compound & case & functional & remark & quadrupole coupling eQVzz/h of ⁵⁵Mn [MHz] \\
\hline
antiferrodistortive SrTiO$_{3}$ & Mn at the Ti position (MnTi), charge -2, spin 5/2, about Ci symmetry, nucleus: Mn with 6 O at 2.08 to 2.09 Å, part of the defect and with the most spin & PBEsol on HSE06 geometries & not checked against measurements; some of the distortion may be the host's own & -7.04 \\